crystal	symmetry	method	remark	result	experiment
O1 Sn1	Pnma, No. 62	r2SCAN+rVV10	-	compression modulus 21 GPa	O1 Sn1 (P4/nmm): bulk modulus = 35 GPa
HfTi3C2N2	Pmmm	GFN1-xTB (tight binding)	without LO-TO splitting	maximum zone-center phonon frequency (no LO-TO splitting) 609 cm-1	-